{"compound": "interstitial Cu at the Σ3 (112)[1-10] symmetric tilt grain boundary in rock-salt TiN", "system": "one solute atom per 0.88 nm²", "method": "DFT (PBEsol)", "remark": "not checked against measurements", "ground-state-site segregation energy from an interstitial site in bulk TiN (negative if energetically favourable) [eV]": -6.13}